First-principles data

r2SCAN+rVV10 predicts that Rb₂SrTlSb₂ (Pmc2₁, No. 26) has a calculated band gap of 0.00 eV.

HSE06 gives AgAuF₄ (Fddd, No. 70) a calculated band gap of 3.10 eV.